Simulation summary

Compound; Case; Theory; Remark; Minimum segregation energy over all sites, relative to a substitutional site in bulk Ru (negative if bound) [eV]
hcp Ru Σ7 (0001) twist grain boundary containing Nb; 1 solute atom per 1.33 nm²; RPBE; the same calculation in r2SCAN missed its lab check; -0.31